At the r2SCAN+DMFT at 600 K with a fixed double counting level, ScHf5Nb2Mn8Fe3 in #187 (double counting: fixed, bands: r2scan, kelvin: 600) shows a minimum of the magnetic-ion character at the VBM and at the CBM (DMFT, 0 if gapless or if the gap is set by a wide band) of 0.00 %.
At the r2SCAN+rVV10 level, lanthanum nickel silver antimonide (LaNi2Ag3Sb4) in #8 (NM calculation) shows a formation enthalpy of -0.30 eV per atom.
At the DFT (r2SCAN) level, SrCaAu2As2 in P63/mmc shows a bulk modulus B of 65 GPa.
According to r2SCAN+U, LaThMo2O7 in Imma has a volume per atom of 13.7 Å³ per atom.